| Crystal | Symmetry | System | Functional | Remark | Result |
|---|---|---|---|---|---|
| W-site Mg in free-standing 2H-WS2 single layer | - | - | HSE06 hybrid DFT | such values missed their lab check | E(0/+) - E_VBM 0.17 eV; E_CBM - E(0/+) 2.19 eV; (+1/0) charge transition level relative to the vacuum level -5.94 eV; E(−/0) - E_VBM 1.16 eV; E_CBM - E(−/0) 1.20 eV; (0/-1) charge transition level relative to the vacuum level -4.96 eV |
| hydroxyl-terminated α-Al2O3(0001), 15.3 bridging OH per nm² | - | reaction OH* + MeSO3H → O3SMe* + H2O (surface group's replacement), surface supercell of 1.37 nm² | r2SCAN+rVV10 | - | zero-point energy correction to the adsorption energy before reaction -0.01 eV; zero-point energy correction to the reaction energy from the separated reactants to the separated products -0.12 eV |
| non-crystalline InGaZnO4 formed by cooling at 270 kelvin per picosecond | - | O atom (bonded to 1 In, 1 Ga and 1 Zn; 3.82 Å from the defect) at interstitial H (charge +1; as a hydroxyl; nearest metals Zn at 2.4 Å, In at 2.6 Å, Ga at 2.6 Å, In at 2.8 Å and In at 2.9 Å) | r2SCAN meta-GGA | not checked against measurements; a learned potential made the glass; without the cell's charged background, about 0.2 eV higher per unit of positive charge; with the core hole its sign may differ | initial-state oxygen 1s core-electron binding energy minus its mean value in the film without defects -0.79 eV; O 1s BE shift (initial state only, same atom, defective minus pristine) -0.01 eV |
| silicon carbide (SiC) | F-43m, no. 216 | 1/6[11-2](111) slip, glide set, p-type, free carriers 2×10²⁰ /cm³ | r2SCAN meta-GGA | not checked against measurements | unstable stacking fault energy γ_usf with relaxation only normal to the slip plane 2928 mJ/m²; fraction of the full slip at which the generalized stacking fault energy peaks, relaxed only along the normal 0.5; ideal shear strength (atoms relaxed only normal to the slip plane) 51.84 GPa; GSFE at full slip (normal relaxation only) 13.4 mJ/m² |